At the ωB97M-V/SMD//B3LYP-D4 level, the aqueous Ti–O cleavage intermediate of Ti(OH)₂F-OTi(OH)₃ (cluster model for TiO₂) with HCl as the attacking reagent (3 further explicit waters, etchant at 1 mol/L, its parts already together, a path on which the metal first binds the new group; at this point: with the bond whole and a new group other than water on the metal) shows a Wiberg bond index (WBI) for the Ti-O bond to the departing group of 0.48, an IAO charge on the central Ti atom of 1.36 e, an IAO-derived partial atomic charge on the O being displaced of -0.80 e and a Wiberg bond order of the new Ti–Cl bond of 0.63.